Simulation summary

rhombohedral InTi2N [R3m, no. 160] | HSEsol | electronic density of states near the Fermi level (within about 0.2 eV): 0.414 states/eV per atom | mean magnitude of the group velocity on the Fermi surface: 3.818 10⁵ m/s
tetragonal ZnZrSc2 [P4/mmm, no. 123] | HSE06 (remark: doubtful: it includes the strain energy of another functional's geometry) | formation energy from the elements: -0.18 eV atom⁻¹
rhombohedral RhAgS2 [R-3m, no. 166] | LDA | directional harmonic mean hole mass ⟨1/m_h*⟩⁻¹: 0.885 m0
orthorhombic GaInSTe [Pmn2_1, no. 31] | PBEsol | directional harmonic mean hole mass ⟨1/m_h*⟩⁻¹: 0.514 m0 | Hill-averaged shear modulus G_H: 19.15 GPa | VRH-averaged elastic modulus E: 46.80 GPa | Γ-point frequency of the computational cell's topmost phonon branch: 329.7 1/cm | Voigt-Reuss-Hill Poisson ratio ν_VRH: 0.222 | aggregate compressional wave velocity V_P: 3.114 km/s